Calculated properties

| compound | symmetry | system | theory | calculated electronic band gap [eV] |
|---|---|---|---|---|
| B2 RuZr | Pm-3m | (110) slab, 13.7 Å film | PBE | 0.00 |